Computed values

## CdCu$_2$S$_4$Si (space group Pmn2$_1$, No. 31), interstitial hydrogen (H$_\text{i}$)
r2SCAN with HSE06 band edges results
transition level above valence band (+1/-1): 1.23 eV
transition level below conduction band (+1/-1): 1.11 eV

## Li$_2$HPO$_3$·H$_2$O (space group P2$_1$/c, No. 14), calcium substituting for lithium (Ca$_\text{Li}$), site multiplicity 4, Wyckoff letter e, coordinates 0.19 0.68 0.61
HSE06 results
transition level above valence band (+1/-1): 5.70 eV
transition level below conduction band (+1/-1): 2.22 eV

## BNa$_3$P$_2$ (space group P2$_1$/c, No. 14), sodium monovacancy (V$_\text{Na}$), site multiplicity 4, Wyckoff letter e, coordinates 0.22 0.03 0.39
r2SCAN with HSE06 band edges results
remark: further charges may be stable
transition level above valence band (0/-1): 0.49 eV
transition level below conduction band (0/-1): 2.12 eV

## rubidium protactinium sulfide RbPaS$_3$ (space group Pm$\bar{3}$m, No. 221), fluorine substituting for sulfur (F$_\text{S}$)
HSE06 results
transition level above valence band (+1/0): 1.39 eV
transition level below conduction band (+1/0): 0.74 eV

## Ca3AsN (space group Pnma), N on As's site
HSE06 results
transition level above valence band (0/-1): 1.69 eV
transition level below conduction band (0/-1): 0.01 eV

## cubic Y2O3 (space group Ia-3), Ge on Y's site next to a vacancy of Y
PBE0 results
remark: Ge_Y–v_Y(-4) may not be converged
transition level above valence band (-2/-4): 4.92 eV

## CuAu-I-type AsGa$_2$Sb, arsenic monovacancy (V$_\text{As}$)
r2SCAN+rVV10 with HSE06 band edges results
transition level above valence band (-2/-3): 0.59 eV
transition level below conduction band (-2/-3): 0.07 eV

## BaCu2SnS4 (space group P3121), Cu vacancy
HSE06 results
transition level above valence band (0/-1): 0.07 eV
transition level below conduction band (0/-1): 1.53 eV

## strontium tantalum nitride Sr$_2$TaN$_3$ (space group C2/c, No. 15), vanadium substituting for tantalum
HSE06 results
transition level above valence band (+4/+3): 0.07 eV
transition level below conduction band (+4/+3): 3.45 eV
transition level above valence band (+3/0): 0.17 eV
transition level below conduction band (+3/0): 3.34 eV
transition level above valence band (0/-1): 2.86 eV
transition level below conduction band (0/-1): 0.65 eV

## yttrium scandium selenide YSc$_3$Se$_6$ (space group P2$_1$/m, No. 11), interstitial hydrogen (H$_\text{i}$)
r2SCAN with HSE06 band edges results
transition level above valence band (+1/0): 1.14 eV
transition level below conduction band (+1/0): 0.03 eV

## Na$_3$O$_3$Sb (space group I$\bar{4}$3m, No. 217), oxygen interstitial (O$_\text{i}$)
r2SCAN with HSE06 band edges results
transition level above valence band (-1/-2): 3.20 eV
transition level below conduction band (-1/-2): 0.88 eV

## Ga$_2$Se$_2$Te (space group I4$_1$md, No. 109), tellurium antisite on the gallium site (Te$_\text{Ga}$)
DD-RSH-CAM results
remark: From another starting structure this defect rearranged the whole cell, so a lower form exists, its energies are upper limits, and its levels may be wrong
transition level above valence band (+3/+2): 0.16 eV
transition level below conduction band (+3/+2): 2.79 eV
transition level above valence band (+2/+1): 0.28 eV
transition level below conduction band (+2/+1): 2.67 eV
transition level above valence band (+1/0): 0.95 eV
transition level below conduction band (+1/0): 2.00 eV